DFT results

## (110)-oriented Si slab with one Si-H bond per top atom, to which 3.2 HCl per nm² is then added, recoil ejection of SiHCl2 from the surface, single trajectory, recoil energy 5.125 eV, whole SiHCl2 group kicked along the outward surface normal, 1 Si–Si bond to the surface, group's Si atom 1.43 Å below the topmost atom, 1.25 nm² cell, 0 K
r2SCAN molecular dynamics results
peak restoring force on the SiHCl2 group: 2.10 eV/Å
outward normal displacement Δz of SiHCl2 at the force maximum: 0.870 Å
polar angle of the SiHCl2 flight direction upon escape from the surface: 40 °
lateral kinetic energy of SiHCl2 as it clears the surface: 0.14 eV
rovibrational kinetic energy of SiHCl2 as it clears the surface: 0.19 eV
kinetic energy E_k of the slab as the SiHCl2 comes free of the surface: 0.78 eV